First-principles data

Task: estimate the r2SCAN on r2SCAN+rVV10 geometries result for a Pca2_1 ZrO2 (111) slab in vacuum (6 cation layers) (polar axis c, with 1 × (OH⁻ added on the positive face and H⁺ added on the negative face), doped with 2 Al for Zr and 1 O vacancy per 46 Å² cell, dopants in the outermost cation layer at the polarization's positive face) (remark: not checked against measurements; includes a lasting rearrangement of the host; sensitive to the arrangement of H).
Answer: change in E_vac(positive polar face) − E_vac(negative polar face) due to doping 0.76 eV